Crystal; Case; Method; Remark; Result
a-InGaZnO (In:Ga:Zn = 4:2:3); "O atom (bonded to 3 In and 1 Zn; 3.19 Å from the defect) at an O vacancy holding two H (charge +2; as one H on metal and a hydroxyl; the missing O was bonded to 3 In; nearest metals In at 2.1 Å, In at 2.5 Å, Zn at 2.8 Å, In at 2.9 Å and Zn at 3.4 Å)"; r²SCAN; "not checked against measurements; a learned potential made the glass; without the cell's charged background, about 0.2 eV higher per unit of positive charge; with the core hole its sign may differ"; "initial-state O 1s binding energy relative to the average for oxygen in the defect-free film 0.34 eV; O 1s binding energy shift in the initial-state approximation, relative to the same atom without the defect 0.04 eV"
gas-phase dissociative ionization e⁻ + TaO(OMe)3 → TaO(OMe)2⁺ + OCH3 + 2 e⁻; -; B2GP-PLYP-D3(BJ)//ωB97X-D3(BJ); not checked against measurements; thermodynamic energy threshold E_thr at 0 K 12.18 eV
the gas-phase dissociative ionization e⁻ + GeH2(AsH3) → GeH(AsH3) + H⁺ + 2 e⁻; -; B2GP-PLYP-D3(BJ)//ωB97X-D3(BJ); not checked against measurements; thermodynamic energy threshold E_thr at 0 K 16.44 eV
m-hafnium(IV) oxide; La-on-Hf substitution (La_Hf), defects of charge -1 at 1×10²⁰ cm⁻³, no scattering by free electrons or holes, mean over crystal directions; r2SCAN + T-matrix and Boltzmann transport; "this method missed its lab check on dopants that give free carriers; the defect's scattering is probably a little low; the host's anharmonic force constants fit less well than usual"; lattice thermal conductivity at 300 K with defect scattering from force-constant changes only 10.7 W/(m·K)